Simulation summary

a-SiO2 with a surface OH coverage of 4.1 per nm², reaction O-H* + SiMe2(nOct)(NMe2) → O-SiMe2(nOct)* + HNMe2 (SiMe2(nOct)(NMe2) = (dimethylamino)dimethyl(octyl)silane), 2.90 nm² supercell; r2SCAN+rVV10 (remark: not checked against measurements; one patch of a glass that a learned potential made; the slab has a lower form); ΔE, separated reactants → separated products: -1.10 eV; annealed-surface reaction energy, separated reactants to separated products: -1.21 eV
bare Ru(0001), reaction CoCp(CO)2 → Co(C5H5)(CO)* + CO* (CoCp(CO)2 = dicarbonyl(cyclopentadienyl)cobalt) at a full inhibitor layer of butanethiol (bound by BuSH → C4H9S* + ½ H2; 5.7 per nm²), 1.57 nm² cell; optB88-vdW//r2SCAN+rVV10 (remark: not checked against measurements; a spectator ligand has slipped on or left its metal; the inhibitors move aside, over an unknown barrier); reaction energy from the separated reactants to the adsorbed products: 2.01 eV